DFT results

PBEsol gives vacancy-ordered double perovskite rubidium hexachlorotitanate(IV) a shear modulus (VRH average) of 7.46 GPa, a VRH Young's modulus of 18.99 GPa, a stiffness matrix element C11 of 21.00 GPa, a stiffness matrix element C12 of 10.35 GPa and a stiffness matrix element C44 of 9.36 GPa.
HSE06 gives a 2D sheet of ScSbTe<sub>3</sub> a conduction band minimum below the vacuum level of 4.59 eV.
GW (G₀W₀@PBE) gives ScBN2 (R3m) a theoretical E<sub>g</sub> (direct) of 3.642 eV.
PBE gives K2AgTaS4 (Fddd) a hole eff. mass (directional harmonic avg.) of 1.480 m₀.
BLYP gives IrNiGeSi (No. 26) a near-Fermi-level density of states (DOS, window half-width ≈ 0.2 eV) of 0.346 states/eV per atom.
r2SCAN gives ordered In<sub>0.75</sub>Ga<sub>0.25</sub>AlO<sub>3</sub> (No. 146) a hole eff. mass (directional harmonic avg.) of 2.708 m₀.
GFN1-xTB (tight binding) predicts that ordered MoS<sub>1.5</sub>Se<sub>0.5</sub> (No. 156) (remark: doubtful: it relaxed to a cell whose proportions differ from the given one's by over 8%) has a shear modulus (VRH average) of 23.63 GPa, a VRH Young's modulus of 61.31 GPa, a stiffness matrix element C11 of 142.0 GPa, a stiffness matrix element C12 of 38.88 GPa and a stiffness matrix element C13 of 10.58 GPa.
PBE predicts that the barium indium niobium oxide Ba<sub>4</sub>InNbO<sub>8</sub> (No. 12) (pressurized to 3 GPa) has an average volume per atom of 16.5 Å³ per atom.
PBE gives the cesium rubidium lithium chloride CsRbLi<sub>4</sub>Cl<sub>6</sub> (No. 12) (under biaxial strain of -0.5% in the (001) plane) an average volume per atom of 24.3 Å³ per atom.
PBE predicts that CdMnSeTe (R3m) (spins ferromagnetic) has an average volume per atom of 30.4 Å³ per atom.
MS2 gives the ruthenium silicide RuSi<sub>2</sub> (No. 225) a theoretical E<sub>g</sub> of 0.00 eV.
PBE gives ordered Hf<sub>0.25</sub>Ti<sub>0.75</sub>Si (No. 6) (+3% [010] uniaxial strain) a cell length a of 5.061 angstrom, a b of 3.791 angstrom, a unit-cell edge length c of 6.556 angstrom, a density of 5.735 g cm⁻³, a mean nearest-neighbour (NN) spacing of 2.535 angstrom and a minimum first-shell coordination distance d<sub>min</sub> of Si of 2.444 angstrom.